First-principles data

We ran SG4 on Hf₂ZnC (R3̄m) and found that its density of states within about 0.2 eV of the Fermi level is 0.435 states/eV per atom and its mean Fermi velocity is 4.190 10⁵ m/s.
When CaLaAgSe₃ (P2₁/m) is calculated with hybrid DFT (HSE06), the energy of formation is -1.68 eV/atom.
We ran DFT (r2SCAN) on Co4W2SiGe3 (Amm2) and found that its elastic Debye temperature is 315.9 K.
We ran MACE-MPA-0 (machine-learned potential) on U₂CrN₃ (Immm) and found that its volume is 12.5 Å³/atom.